Simulation summary

ordered Zr₀.₅Ti₀.₅O₂ [I4₁/a]; MACE-MPA-0 (machine-learned potential) (remark: doubtful: the cell and its end members may not have kept one structure); energy of mixing from ZrO2 and TiO2 in the P42/nmc structure -65.55 meV/atom